First-principles data

According to ωB97M(2) with measured sublimation enthalpies, the reaction 1/2 [RhCl(PF3)2]2(g) + 1/2 HCOOH(g) → Rh(s) + 2 PF3(g) + 1/2 CO2(g) + HCl(g) (remark: the same calculation in ωB97M-V missed its lab check) has a ΔrH(298 K) of 1.01 eV.

According to r²SCAN-D4//ωB97X-D3(BJ), the gas-phase dissociative ionization e⁻ + AuMe3 → AuMe2⁺ + CH3 + 2 e⁻ (remark: not checked against measurements) has a thermodynamic threshold (T = 0 K) of 9.01 eV.

According to transition-state theory on r²SCAN+rVV10, the reaction HfCl4 → HfCl3* + Cl* at a full inhibitor layer of acetic acid (bound by AcOH → C2H3O2* + H*; 3.2 per nm²) on bare C54-TiSi2(001) (1.57 nm² cell, gas at 10 Pa) (remark: not checked against measurements; from a constrained structure, not a true saddle; the slab has a lower form; with estimated vibrations) has an Arrhenius activation energy Ea with the adsorbed state as initial state, T = 250 °C of 0.59 eV, a log10(A / s⁻¹) for the reaction from the adsorbed state at 250 °C of 13.1, a base-10 logarithm of the unimolecular rate constant from the adsorbed state in s⁻¹ at 250 °C of 7.5, a log10 kr (reverse reaction, kr in s⁻¹) at 250 °C of 9.8 and a log10 of the site-normalised forward rate (s⁻¹) at 250 °C, reverse step neglected of 4.1.

According to r²SCAN+rVV10, a T-phase (P4mm) BaTiO3 (001) layer between two grounded Au (001) contacts (17 cation planes thick, ending in BaO, fcc Au strained to fit the film, abrupt single-domain model) (remark: not checked against measurements) has an OOP polarization at E = 0 for the atomic configuration at the center of the film of 28.2 μC cm⁻², an electric displacement D at the film center of 27.5 μC cm⁻², an out-of-plane strain at the film center relative to bulk with the same in-plane lattice parameters of -0.6 % and a bulk value of the average out-of-plane cation–anion polar shift of 0.14 angstrom.

At the r2SCAN level, tetragonal (P42/nmc) HfO2 with Er on 18.8% of the cation sites and compensating vacancies on 4.69% of the O sites (stress-free, one quasi-random Hf26Er6O61 cell) (remark: the same calculation in r2SCAN+rVV10 missed its lab check; the polar phase is strongly distorted; the tetragonal cell is distorted, and is tetragonal only on average; nearer to cubic than to tetragonal) shows an energy relative to the polar orthorhombic Pca2_1 phase of -44.8 meV per formula unit.

At the r²SCAN+rVV10 level, the 8-formula-unit anatase TiO2 supercell with 3 Ge substituted for Ti (SQS, no configurational averaging, zero stress, space group: P2) (remark: not checked against measurements) shows a mean germanium–ligand distance of 1.893 angstrom, a shortest nearest-neighbour bond length at Ge sites of 1.877 angstrom, an effective number of nearest neighbors around Ge of 6, a Δr_max(Ge) from the ideal site of 0.05 angstrom, a mean titanium–ligand distance of 1.943 angstrom and a shortest nearest-neighbour bond length at Ti sites of 1.910 angstrom.

According to PBE0-D3(BJ), gaseous B(nPr)3 has a B-L bond length (L bound through C) of 1.575 angstrom, an intrinsic atomic orbital charge on the central B of 0.36 e and a Bader partial charge on the B centre of 1.98 e.

At the PBEsol on r²SCAN+rVV10 geometries level, Ruddlesden-Popper Sr2TiO4 ((001) film at -2% biaxial strain, space group I4/mmm, the ideal Ruddlesden-Popper cell's axes a ≤ b) (remark: this method missed its lab check) shows an optical dielectric constant along the a axis of 5.20, an ε∞ along b of 5.20 and a high-frequency dielectric constant along c of 4.79.

At the RPBE//rev-vdW-DF2 level, CHCHCCCH adsorbed on CoSi(100) exposing both Co and Si atoms (remark: the same calculation in rev-vdW-DF2 missed its lab check) shows an E_form using CH4 gas and H2 gas as references of 7.86 eV.

At the HSE06 level, substitutional Sn on an In site with added H near the amorphous Al2O3/amorphous In3GaZn2O8 interface (within non-crystalline In3GaZn2O8, 6.6 Å from interface no. 1) (remark: one site in one model) shows a net magnetic moment (spin only) in charge state +2 of 0.00 Bohr magnetons.

At the PBE0-D3(BJ)//ωB97X-D3(BJ) level, the gas-phase dissociative electron attachment e⁻ + BiPh → Bi⁻ + Ph (remark: not checked against measurements) shows a thermodynamic threshold (T = 0 K) of 1.18 eV.

At the ωB97M-V with measured sublimation enthalpies level, the reaction Ru(EtCp)2(g) + 14 O2(g) → Ru(s) + 14 CO2(g) + 9 H2(g) (remark: this method missed its lab check) shows a ΔrH(298 K) of -56.80 eV.